[GGA-PBEsol] InBiS2 (R-3m, no. 166), (0001) in-plane biaxial strain of +0.8%: calculated band gap = 0.00 eV
[DFT-LDA] C3H3N7O3 (P-1, no. 2): calculated band gap = 3.21 eV
[DFT-LDA] Ni2AgSb (P4/mmm): calculated band gap = 0.00 eV
[HSE06+D3(BJ)] C34H22S4 (C2/m, no. 12), pressurized to 1.5 GPa: calculated band gap = 1.08 eV
[HSE06 hybrid DFT] CuBiTe (C2/c, no. 15), in the unit cell of AuBiTe: calculated band gap = 0.20 eV
[DFT-LDA] YBr3 (P63/m, no. 176), in the unit cell of CeBr3: calculated band gap = 3.15 eV
[HSE06 hybrid DFT] PtN2 (Pa-3), -1.5% biaxial strain in the (111) plane: calculated band gap = 2.70 eV
[HSE06 hybrid DFT] PbHg2Zn3Se6 (Pmm2, no. 25), in the unit cell of CdHg2Zn3Se6: calculated band gap = 1.35 eV